Ce3LiSiS7 (P6_3, #173) by r2SCAN → distance to the convex hull 0.0 meV atom⁻¹, cohesive energy 5.20 eV per atom, ρ 4.29 g/cm3; vs measured: density 4.338 g/cm³ (hexagonal, calculated from lattice parameters)